1. cubic Hf2PdAg (space group No. 225): hybrid DFT (HSE06) calculated band gap 0.00 eV
2. tetragonal AgAuCdSiS4 (space group No. 82): DFT-LDA (remark: doubtful: the cell and its end members may not have kept one structure) energy of mixing from Ag2CdSiS4 and Au2CdSiS4 in the I-42m structure -0.641 meV/atom
3. Pd2CuAl3 (space group P-3m1): DFT (PBEsol) energy of formation -0.69 eV per atom
4. La2InGe3Al4 (space group Amm2): hybrid DFT (HSE06) calculated band gap 0.00 eV
5. tetragonal KAlGeO4 (space group No. 82): SOGGA11 lowest optical phonon at the zone centre (negative if imaginary) 90.64 cm⁻¹
6. rhombohedral MgLa2SiO6 (space group No. 148): LMBJ calculated band gap 4.32 eV
7. Ra4SrO5 (space group I4/m): AM05 volume 21.9 Å³ per atom
8. rhombohedral GaBiSbInO6 (space group No. 146), pressurized to 2 GPa: AM05 calculated smallest direct gap 3.126 eV
9. CuV2O6 (space group P-1), -1% uniaxial strain along [001]: PBEsol+DMFT largest lasting moment of a d shell in the paramagnet 0.803 μB, largest instantaneous moment of a d shell 0.933 μB
10. BiSAt (space group P21/m), +4.5% uniaxial strain along [100], other dimensions held: r²SCAN+D3(BJ) mean distance to the nearest neighbour 2.880 Å, shortest distance from At to its first shell of neighbours 3.315 Å, longest distance from At to its first shell of neighbours 3.438 Å
11. Pd2Ga3 (space group P-3m1): MACE-MPA-0 (machine-learned potential) volume 16.7 Å³ per atom
12. tetragonal Ti2TaLi (space group No. 123): DFT (PBEsol) resistivity times mean free path, ρλ (in the basal plane) 8.457 10⁻¹⁶ Ω m², resistivity times mean free path, ρλ (along c) 14.25 10⁻¹⁶ Ω m²